ωB97X-D3(BJ) run on gaseous Sc(iPr)Cl2, name: dichloro(isopropyl)scandium finished: zero-point vibrational energy = 2.567 eV
ωB97X-D3(BJ) run on gaseous LaEt2(NH2), name: amidodiethyllanthanum finished: zero-point vibrational energy = 4.038 eV
ωB97X-D3(BJ) run on gaseous BBr3(NHMe2), name: tribromo(dimethylamine)boron finished: zero-point vibrational energy = 2.844 eV
ωB97X-D3(BJ) run on gaseous Y(NHMe)3⁺, doublet, cation of: tris(methylamido)yttrium finished: zero-point vibrational energy = 4.309 eV
ωB97X-D3(BJ) run on gaseous Fe(C2Me2)(CO)4⁻, doublet, in loosely held pieces, anion of: (2-butyne)tetracarbonyliron finished: zero-point vibrational energy = 3.221 eV
ωB97X-D3(BJ) run on gaseous MoCl5(py), name: pentachloro(pyridine)molybdenum finished: zero-point vibrational energy = 2.707 eV
ωB97X-D3(BJ) run on gaseous SnCl4(PH3)⁻, doublet, in loosely held pieces, anion of: tetrachloro(phosphine)tin finished: zero-point vibrational energy = 0.798 eV
ωB97X-D3(BJ) run on gaseous Nb(SiMe3)F4⁻, doublet, anion of: tetrafluoro(trimethylsilyl)niobium finished: zero-point vibrational energy = 3.234 eV
ωB97X-D3(BJ) run on gaseous NbCl4(NHtBu)⁻, doublet, anion of: (tert-butylamido)tetrachloroniobium finished: zero-point vibrational energy = 3.910 eV
ωB97X-D3(BJ) run on gaseous TiCl3(hmds)⁺, doublet, cation of: (bis(trimethylsilyl)amido)trichlorotitanium finished: zero-point vibrational energy = 6.401 eV
ωB97X-D3(BJ) run on gaseous NbF5(NHMe2)⁺, doublet, in loosely held pieces, cation of: (dimethylamine)pentafluoroniobium finished: zero-point vibrational energy = 2.812 eV
ωB97X-D3(BJ) run on gaseous IrCp(CO)(NCMe)⁺, doublet, rearranged, cation of: (acetonitrile)(carbonyl)(cyclopentadienyl)iridium finished: zero-point vibrational energy = 3.857 eV
ωB97X-D3(BJ) run on gaseous Fe(CO)4(NMe3)⁺, doublet, cation of: tetracarbonyl(trimethylamine)iron finished: zero-point vibrational energy = 4.312 eV
ωB97X-D3(BJ) run on gaseous Fe(acac)3⁻, quintet, anion of: tris(acetylacetonato)iron finished: zero-point vibrational energy = 9.152 eV
ωB97X-D3(BJ) run on gaseous SbCl3(NMe3)⁺, doublet, in loosely held pieces, cation of: trichloro(trimethylamine)antimony finished: zero-point vibrational energy = 3.381 eV
ωB97X-D3(BJ) run on gaseous MnCp(CO)2(PF3)⁻, doublet, anion of: dicarbonyl(cyclopentadienyl)(trifluorophosphine)manganese finished: zero-point vibrational energy = 2.991 eV
ωB97X-D3(BJ) run on gaseous TaO(OH)(OtBu)2⁺, doublet, cation of: bis(tert-butoxo)(hydroxo)oxotantalum finished: zero-point vibrational energy = 7.288 eV
ωB97X-D3(BJ) run on gaseous Co(CO)(NO)(thf), name: carbonyl(nitrosyl)(tetrahydrofuran)cobalt finished: zero-point vibrational energy = 3.660 eV
ωB97X-D3(BJ) run on gaseous AlMe2(iPr-amd)⁺, doublet, cation of: (N,N'-diisopropylacetamidinato)dimethylaluminium finished: zero-point vibrational energy = 8.635 eV